Simulation summary

We ran HSE06 hybrid DFT on an arsenic atom occupying an aluminum lattice site (AsAl) in wurtzite aluminium nitride in #186 (charge state q = 0) and found that its on-site force constant of As (softest direction) is 17.9 eV/Å², its on-site force constant of As (intermediate direction) is 17.9 eV/Å² and its on-site force constant of As (stiffest direction) is 22.1 eV/Å².